Calculated properties

Compound	System	Functional	Remark	Initial-state O 1s core-level shift (CLS) from the mean O binding energy in the defect-free film [eV]	Initial-state chemical shift of the O 1s XPS binding energy from the same atom's defect-free value [eV]
a-InGaZnO4 (cooling rate 3 K/ps)	O atom (bonded to 1 Ga and 3 Zn; 3.16 Å from the defect) at interstitial H (charge -1; as a hydroxyl; nearest metals Zn at 2.5 Å, Ga at 2.7 Å, Ga at 2.8 Å, Zn at 2.8 Å and In at 2.9 Å)	DFT (r2SCAN)	not checked against measurements; a learned potential made the glass; metals trap two of the electrons, and in HSE06 such forms are almost never as stable as charge +1; without the cell's charged background, about 0.2 eV higher per unit of positive charge; with the core hole its sign may differ	-0.12	-0.14